DFT results

r2SCAN+rVV10 predicts that orthorhombic strontium bromoiodide (SrIBr) [Pbcm, #57] has a density of 4.58 g/cm³, an energy above competing phases of 26 meV/atom and a cohesive energy of 3.81 eV/atom. r2SCAN+rVV10 gives AgScS2 [R3m] a density of 4.38 g/cm³, an energy above competing phases of 11 meV/atom and a cohesive energy of 4.81 eV/atom. r2SCAN gives monoclinic dirubidium tungstate (Rb₂WO₄) [C2/m, #12] a density of 4.86 g/cm³, an energy above competing phases of -122 meV/atom and a cohesive energy of 5.34 eV/atom. r2SCAN predicts that Hg3Te2I2 [C2] has a density of 7.01 g/cm³, an energy above competing phases of -49 meV/atom and a cohesive energy of 1.52 eV/atom. When Hg3Te2I2 (monoclinic, C2/c) is measured, the density is 7.508 g/cm³ (calculated from X-ray cell). r2SCAN gives La4Th [I4/m] a density of 7.36 g/cm³, a cohesive energy of 4.30 eV/atom and a states at Fermi level of 1.629 per eV per atom. r2SCAN+rVV10 predicts that 10H-PbI2 [P3m1] has a density of 6.01 g/cm³, an energy above competing phases of -732 meV/atom and a cohesive energy of 2.74 eV/atom. In the lab, PbI2 (2H, P-3m1) shows a density of 6.16 g/cm³. In the lab, PbI2 (P-3m1) shows a cohesive energy of 2.02 eV per atom (heats of formation). r2SCAN+rVV10 predicts that rhombohedral ThSb₂O₂(BO₃)₂ [R-3m, #166] has a density of 6.74 g/cm³ and a cohesive energy of 6.04 eV/atom. r2SCAN+rVV10 gives rock-salt ytterbium(II) telluride a density of 8.27 g/cm³, a cohesive energy of 4.21 eV/atom and a states at Fermi level of 0.44 per eV per atom.